{"compound": "barium monoferrite", "space_group": "Cmc2_1, #36", "method": "r2SCAN+U", "calculated bandgap [eV]": 3.57}
{"compound": "Ca2Pd3Ge", "space_group": "R-3m", "system": "wavelength: 1240, thickness: 10", "method": "r²SCAN", "yellowness (b*)": 10, "C* value in CIELAB colour space": 10, "flat-surface absorptance averaged over the solar spectrum [%]": 37, "visible light transmittance of a film 10 nm thick [%]": 35, "width of the energy window where the principal components of Re ε differ in sign [eV]": 0.00, "polarization-dependent reflectance difference (1240 nm) [points]": 8}
{"compound": "GdCu6O8I", "space_group": "Fm-3m, #225", "system": "temperature: 300, mass of: I, mass: 260.0", "method": "Boltzmann equation in r2SCAN+U, with I's mass set to 260", "average phonon linewidth-to-frequency ratio at 300 K from the r2SCAN+U Boltzmann transport equation with the mass of one element modified [%]": 1.20, "fraction of κL due to wave-like tunneling at 300 K from the r2SCAN+U Boltzmann transport equation with one element's atomic mass altered [%]": 4.00, "4ph share of the total scattering rate of heat-carrying phonons at 300 K (r2SCAN+U phonon BTE, mass substitution on one element) [%]": 5.0, "phonon mean free path at 50% cumulative lattice thermal conductivity at 300 K (BTE, r2SCAN+U, one element's mass changed) [nm]": 40.3}
{"compound": "Ti4CrBi2", "space_group": "I4/mcm, #140", "method": "r²SCAN", "mass density [g/cc]": 7.77, "formation energy ΔEcp relative to the most competing phases [meV per atom]": -12, "cohesive energy Ec [eV per atom]": 4.05, "D(EF) [per eV per atom]": 0.25}
{"compound": "Pd3Zn", "space_group": "P4/mmm, #123", "method": "r²SCAN", "ratio of the second-largest to the largest principal plasma energy": 1, "flat-surface absorptance averaged over the solar spectrum [%]": 34, "visible light transmittance of a film 10 nm thick [%]": 27, "plasmonic FOM (−Re ε/Im ε) at 532 nm": 0.44, "reflectance at 532 nm [%]": 58, "polarization-dependent reflectance difference (532 nm) [points]": 3}
{"compound": "Sm3TiSb5", "space_group": "P6_3/mcm, #193", "method": "r2SCAN, with independent particles", "extinction coefficient k of the film at 365 nm": 2.56, "film n at 365 nm": 2.71}
{"compound": "Sc3InS6", "space_group": "R3", "method": "HSE", "calculated bandgap [eV]": 2.41}
{"compound": "ScGa(BO3)2", "space_group": "R-3, #148", "method": "HSE", "calculated minimum direct band gap [eV]": 6.67}
{"compound": "CdAu2GeS4(100) surface", "space_group": "Pna2_1, #33", "method": "r²SCAN", "surface energy [J m-2]": 0.21}
{"compound": "RbZnBr3", "space_group": "Cmc2_1, #36", "method": "r2SCAN+rVV10", "mass density [g/cc]": 4.04, "formation energy ΔEcp relative to the most competing phases [meV per atom]": 9, "cohesive energy Ec [eV per atom]": 2.82}
{"compound": "CdBeSe2", "space_group": "I-42d, #122", "system": "temperature: 300", "method": "HSE", "HSE06 lattice thermal conductivity κ_lat in the c direction at 300 K from the phonon Boltzmann equation [W m⁻¹ K⁻¹]": 6.94}
{"compound": "Sn2Te5", "space_group": "C2/m, #12", "method": "r2SCAN+rVV10", "¹¹⁹Sn quadrupole splitting [mm/s]": 1.18}